Calculated properties

Ru₅Pt₂Si₂Ge₂ [P3m1, no. 156] was studied in HSEsol, where its density of states within about 0.4 eV of the Fermi level equals 0.448 states/eV per atom.
CoAlGe [I4̄m2, no. 119] was studied in r2SCAN, where its density of states within about 0.4 eV of the Fermi level equals 0.652 states/eV per atom.
Within r2SCAN, CuPdAu₇ [P3̄1m, no. 162] is found to have a density of states within about 0.4 eV of the Fermi level of 0.327 states/eV per atom.
Ti₄Ir₂Si₃Ge [Cm, no. 8] was studied in HSE06, where its density of states within about 0.4 eV of the Fermi level equals 0.308 states/eV per atom.